α-cristobalite SiO₂(101) with single silanols (one OH per surface Si) at 4.9 per nm², reaction O-H* + Cu(dmap)2 → O-Cu(dmap)* + Hdmap (first ligand exchange; dmap = 1-dimethylamino-2-propoxo), 1.63 nm² simulation cell
functional: HSE06-D3(BJ)//r²SCAN+rVV10
remark: not checked against measurements
adsorption energy before reaction (negative if bound): -1.97 eV
reaction energy (from the separated reactants to the separated products): -0.49 eV
reaction energy (from the separated reactants to the separated products, at the best site found): -0.80 eV
reaction energy (from the separated reactants to the adsorbed products, before desorption): -1.91 eV
desorption energy of the gaseous product: 1.42 eV

H-covered Si(110), reaction GaCl3(g) + H* → GaCl2* + HCl(g) (exchange with a surface group; the two bonds swap partners) at a surface Si atom, 1.25 nm² cell
functional: ωB97M-V//r²SCAN+rVV10 with a CCSD(T) cluster correction
remark: not checked against measurements
adsorption energy before reaction (negative if bound): -0.58 eV